Calculated properties

crystal, space group, functional, cell volume per atom [Å3/atom]
tetragonal InAu2Ba5, I4/mcm, r²SCAN, 40.4
chalcopyrite SnMgP2, -, r²SCAN, 25.0